formula, symmetry, system, functional, remark, result
(2×2) reconstruction of clean GaAs(111)A, -, "reaction Ga(CH3)3(g) → Ga(CH3)2* + CH3* (dissociative adsorption; Ga(CH3)2 goes to the As atom and CH3 to the Ga atom) at two bonded surface atoms (bare Ga and bare As), cell cross-section 1.66 nm² parallel to the surface", r²SCAN+rVV10, -, zero-point correction to E_a from the adsorbed state 0.03 eV; difference in zero-point energy between the transition state and the separated reactants 0.07 eV; ZPE contribution to the adsorption energy of the precursor state before reaction 0.04 eV; zero-point energy correction to the reaction energy from the separated reactants to the product 0.06 eV
tantalum carbide, "Fm-3m, cubic", "Br_i center, kick-out geometry (lowest energy), Br in the C site with the ejected C nearby, neighbours of Br: 6 C, 6 Ta, host C moved off lattice positions, Br source HBr, by-product H2", r²SCAN, "not checked against measurements; the small cell strains the interstitial, raising its energy", E_sol (no ZPE) 10.99 eV; E_sol (with ZPE) 11.00 eV
"hydroxylated hexagonal La2O3(0001), with 10.0 OH per nm²", -, "C atom (in C9H24N3Zr; bonded to 3 H and N; one of 3 alike) of the adsorbed product of the step O-H* + Zr(NEtMe)4 → O-Zr(NEtMe)3* + HNEtMe, coverage 0.83 per nm²", r²SCAN+rVV10, "one of several forms of this termination; the surface is metastable, as it has a lower form; the product may have lower forms", shortest C–H bond length 1.09 angstrom; largest bond length d(C–H) 1.10 angstrom; bond length d(C-N) 1.45 angstrom; vertical distance above the highest heavy atom of the adsorbate-free surface 2.6 angstrom
a single Al adatom at a close-packed step of Pt(100), -, -, PBEsol, -, energy change on moving from the terrace to the foot of the step -0.194 eV
"I-transfer step from adsorbed BI3 to the Mo(321) surface, BI3* → BI2* + I*", -, -, harmonic transition-state theory on RPBE//rev-vdW-DF2, an adsorbate has partly split; the saddle is mainly another motion than the bond's breaking; a reactant or product has no intact minimum; further bonds break past the saddle, base-10 logarithm of the forward reaction rate constant in s⁻¹ at 200 °C 12.2; base-10 logarithm of the forward reaction rate constant in s⁻¹ at 300 °C 12.2; base-10 logarithm of the forward reaction rate constant in s⁻¹ at 400 °C 12.3
dissociation of adsorbed SiH3CH3 into adsorbed SiH2CH3 and H on the Si-terminated C54-TiSi2(111) surface precovered with 1.7 C6H6/nm², -, 1.82 nm² of surface per periodic cell, rev-vdW-DF2, this method missed its lab check on clean surfaces' barriers; an adsorbed state may be short-lived, E_a from the adsorbed reactant 0.07 eV
baddeleyite-type hafnia, -, "Lu_Hf center, charge +1, spin 1, about C1 symmetry, nucleus: O with 2 Hf at 2.10 to 2.27 Å and 1 Lu at 2.25 Å, 2.82 Å from the atom with the most spin", r²SCAN on HSE06 geometries, "a lower, rearranged state exists", e²qQ/h for ¹⁷O -10.4 MHz; atomic spin population (Voronoi partitioning) 0.657 electrons
surface reaction HCOOH(ads) → COOH(ads) + H(ads) on Cp-covered Ru(10-15) (1.8 Cp nm⁻²), -, 1.69 nm² of surface per periodic cell, optB88-vdW//rev-vdW-DF2, "the same calculation in rev-vdW-DF2 missed its lab check on clean surfaces' barriers; no saddle, as the path falls straight to the products", energy barrier of the proposed pathway from the adsorbed reactant 0.06 eV; maximum energy along the proposed path relative to the separately adsorbed products 0.79 eV
rearranged form of amorphous Si3N4 with F and NH, -, "one impact of a neutral 35 eV Ar atom, incident along the normal, on a line that passes 1.77 Å from H 0.7 Å above the top and 1.30 Å from N at the top, slab at 0 K", r²SCAN, "not checked against measurements; a longer run might end differently; one trajectory, not a mean; a learned potential made the glass", "total-energy difference, final state (relaxed slab, departed species at rest) minus initial state (undisturbed slab, free projectile) 0.68 eV"
gallium nitride, -, "Ir_i center, charge +2, spin 1/2, about Cs symmetry, nucleus: Ga with 4 N at 1.90 to 1.92 Å, 3.49 Å from the atom with the most spin", HSE06, this charge is never the stable one; the isotropic part lacks core polarization, principal value of A(⁶⁹Ga) closest to zero -2.95 MHz; middle principal value of A(⁶⁹Ga) by magnitude -5.05 MHz; largest-magnitude principal value of the ⁶⁹Ga hyperfine tensor 13.4 MHz
ordered Hf0.5Zr0.5O2, "Pc, monoclinic", "Sc_Hf–C_O, polar orthorhombic phase, Hf and Zr in alternate (001) planes, charge +2, spin 1/2, on the O site with 1 Hf and 2 Zr at a mean 2.11 Å, about C1 symmetry, nucleus: Zr with 7 O at 2.09 to 2.26 Å, 3.21 Å from the atom with the most spin", DD-PBE0 on HSE06 geometries, "the sign means little, as η is near 1", ⁹¹Zr quadrupole coupling constant C_Q 20.9 MHz
thermal ALD of MoSi2 by sequential Mo(PF3)6 and then SiH3N(CH3)2 exposures on Mo/Si-terminated tetragonal-phase MoSi2(110), -, "doses: 10 Pa for 2 s then 100 Pa for 10 s, with 5 s purges", a mean-field microkinetic model on RPBE//rev-vdW-DF2 (worse than guessing on published processes), "this model missed its lab check; no growth of MoSi2; that may be false, as this functional puts deposition too far uphill", net areal density of Mo atoms added per cycle at 300 °C 0.00 atoms/nm²; net areal density of Si atoms added per cycle at 300 °C 0.00 atoms/nm²; net areal density of Mo atoms added per cycle at 400 °C 0.00 atoms/nm²; net areal density of Si atoms added per cycle at 400 °C 0.00 atoms/nm²